First-principles data

gas-phase reaction RuI → Ru + I | PBE0-D3(BJ) (remark: spin-orbit coupling is treated only roughly) | Ru-L bond length in the reactant (L = leaving ligand, bound through I): 2.565 Å | summed Wiberg-Mayer bond order to the departing ligand: 0.93 | relaxed force constant of the bond that breaks: 153 N/m | net Bader charge on the leaving group in the reactant: -0.42 e | vertical electronic dissociation energy (unrelaxed fragments): 279 kJ mol⁻¹